Formula	Symmetry	Case	Theory	Remark	Result
ordered Hf0.5Zr0.5O2	Pc	Si substituting for Hf neighboring Si substituting for Hf, polar orthorhombic phase, Hf and Zr in alternate (001) planes, charge +1, spin 1/2, about C1 symmetry, nucleus: O with 1 Si at 1.81 Å and 2 Zr at 2.33 to 2.66 Å, with the most spin	PBEsol on HSE06 geometries	a lower, rearranged state exists	a_iso(¹⁷O) -28.4 MHz; anisotropic ¹⁷O hyperfine coupling constant b (A∥ = a + 2b) -90.2 MHz; e²qQ/h for ¹⁷O -7.25 MHz; N↑ − N↓ in the atom's Voronoi cell 0.577 electrons
polar orthorhombic HfO2	Pca2_1	Y substituting for Hf neighboring F substituting for O, charge +1, spin 1/2, on the O site with 3 Hf at a mean 2.10 Å, about C1 symmetry, nucleus: O with 2 Hf at 2.12 to 2.17 Å, 1 Y at 2.36 Å and 1 O at 2.39 Å, with the most spin	r²SCAN on HSE06 geometries	the electron may be partly the host's own; in a test radical the isotropic part was over 25% off the all-electron value	a_iso(¹⁷O) -77.7 MHz; anisotropic ¹⁷O hyperfine coupling constant b (A∥ = a + 2b) -90.3 MHz
monoclinic ZrO2	P21/c	Hf on Zr's site next to Ti on Zr's site, charge -1, spin 1/2, about C1 symmetry, nucleus: O with 1 Hf at 2.12 Å, 1 Ti at 2.18 Å and 2 Zr at 2.23 Å, 2.18 Å from the atom with the most spin	DD-PBE0 on HSE06 geometries	-	a_iso(¹⁷O) 1.52 MHz; anisotropic ¹⁷O hyperfine coupling constant b (A∥ = a + 2b) -2.12 MHz; e²qQ/h for ¹⁷O 0.72 MHz; N↑ − N↓ in the atom's Voronoi cell 0.015 electrons
θ-Al2O3	C2/m	N substituting for O neighboring F substituting for O, charge -1, spin 1/2, on the O site with 3 Al at a mean 1.83 Å and the O site with 4 Al at a mean 1.93 Å, about C1 symmetry, nucleus: O with 3 Al at 1.77 to 1.79 Å, 1.77 Å from the atom with the most spin	PBEsol on HSE06 geometries	this charge is never the stable one	a_iso(¹⁷O) -140 MHz; anisotropic ¹⁷O hyperfine coupling constant b (A∥ = a + 2b) -9.08 MHz; e²qQ/h for ¹⁷O 2.93 MHz; N↑ − N↓ in the atom's Voronoi cell 0.072 electrons